Calculated properties

Crystal; System; Theory; Remark; Energy with respect to 0.5 SrZrO₃ + 0.5 SrSnO₃ in their perovskite phases [meV per formula unit]
perovskite SrZrO3 with 4 Sn for Zr in 8 formula units; one quasi-random cell, stress-free; DFT (LDA); not checked against measurements; -45.8